Calculated properties

formula  symmetry  case  functional  result
Ti$_{4}$Co$_{7}$Si$_{6}$  Im-3m, no. 229  -  DFT-PBEsol  density of states within about 0.4 eV of the Fermi energy 0.453 states/eV per atom
Mo$_{2}$S$_{2}$SeTe  P3m1, no. 156  uniaxial [0001] strain of -2%  PBE+D3(BJ)  unit-cell edge length a 3.265 Å; c 12.38 Å; mass density 6.719 g/cm^3; average nearest-neighbor distance 2.498 Å; min. Mo–1NN distance 2.424 Å; longest Mo bond length in the first coordination shell 2.693 Å